Calculated properties

[r2SCAN meta-GGA] Zn₂Rh₃Mg (P4/mmm, tetragonal): nearest neighbours (Rh–Zn) = 2.58 Å, nearest neighbours (Mg–Rh) = 2.67 Å
[r2SCAN meta-GGA] Al₅Ag₃Ca₂ (P4̄m2, tetragonal): nearest neighbours (Ag–Al) = 2.56 Å, nearest neighbours (Al–Al) = 2.67 Å, nearest neighbours (Ag–Ag) = 2.76 Å, nearest neighbours (Ca–Ag) = 3.15 Å
[r2SCAN meta-GGA] ZrSb (Cmcm, orthorhombic): nearest neighbours (Zr–Sb) = 2.85 Å
[r2SCAN meta-GGA] Cu₄Er₄K₂S₉ (C2/m, monoclinic): nearest neighbours (Cu–S) = 2.32 Å, nearest neighbours (Er–S) = 2.65 Å, nearest neighbours (K–S) = 3.14 Å
[r2SCAN+rVV10] Th3P4-type Th₃Sb₄: nearest neighbours (Th–Sb) = 3.22 Å
[r2SCAN meta-GGA] Nb₂TaC₂ (Immm, orthorhombic): nearest neighbours (Nb–C) = 2.14 Å, nearest neighbours (Ta–C) = 2.20 Å
[r2SCAN meta-GGA] ZnNiLa₂ (P2₁/m, monoclinic): nearest neighbours (Ni–Zn) = 2.63 Å, nearest neighbours (La–Ni) = 2.67 Å
[r2SCAN+rVV10] SnAuSb₂ (Cmmm, orthorhombic): nearest neighbours (Au–Sb) = 2.79 Å, nearest neighbours (Au–Sn) = 2.95 Å
[r2SCAN+rVV10] Y8BTe4S3 (R-3m): nearest neighbours (Y–B) = 2.61 Å, nearest neighbours (Y–S) = 2.75 Å, nearest neighbours (Y–Te) = 3.07 Å
[r2SCAN meta-GGA] Pd₈Co (I4/mmm, tetragonal): nearest neighbours (Pd–Pd) = 2.69 Å, nearest neighbours (Co–Pd) = 2.72 Å
[r2SCAN meta-GGA] KRb₆CsO (P1, triclinic): nearest neighbours (Rb–O) = 2.77 Å, nearest neighbours (Rb–K) = 4.86 Å, nearest neighbours (Cs–Rb) = 4.91 Å
[r2SCAN meta-GGA] Ba2CaAu3Sn4 (P-4m2): nearest neighbours (Au–Sn) = 2.74 Å, nearest neighbours (Ca–Sn) = 3.05 Å, nearest neighbours (Ba–Sn) = 3.65 Å